Computed values

alpha-quartz germanium dioxide (P3121), aluminum substituting for germanium neighboring silicon substituting for germanium, charge 0, spin 1/2, about C1 symmetry, nucleus: Ge with 4 O at 1.72 to 1.75 Å, 3.96 Å from the atom with the most spin by HSE (remark: HSE06, which gave the structure, may spread the hole too far; the isotropic part lacks core polarization) → isotropic ⁷³Ge hyperfine constant 3.67 MHz, ⁷³Ge dipolar hyperfine constant T (A∥ = a_iso + 2T) -0.11 MHz
germanium, substitutional gallium neighboring substitutional nitrogen, at the measured lattice, charge -1, spin 1/2, about C3v symmetry, nucleus: Ge with 4 Ge at 2.45 to 2.47 Å, 6.36 Å from the atom with the most spin, mean of 6 alike by PBEsol on HSE06 geometries (remark: the cell is far too small for this state; sensitive to the k-mesh; the isotropic part lacks core polarization) → isotropic ⁷³Ge hyperfine constant -15.8 MHz, ⁷³Ge dipolar hyperfine constant T (A∥ = a_iso + 2T) -0.33 MHz
zinc-blende Si0.5Ge0.5, nickel substituting for silicon, an ordered alloy, charge -1, spin 1/2, about Cs symmetry, nucleus: Ge with 1 Ni at 2.35 Å and 3 Si at 2.39 to 2.44 Å, 2.35 Å from the atom with the most spin, mean of 2 alike by DD-PBE0 on HSE06 geometries (remark: not the lowest state that a search found; not HSE06's ground state; the isotropic part lacks core polarization) → isotropic ⁷³Ge hyperfine constant -53.1 MHz, ⁷³Ge dipolar hyperfine constant T (A∥ = a_iso + 2T) -4.04 MHz